Computed values

At the HSE12s level, the (100) surface of FePt4 (space group I4/m) (9.2 Å film) shows a total magnetic moment per atom of 1.10 μB/atom.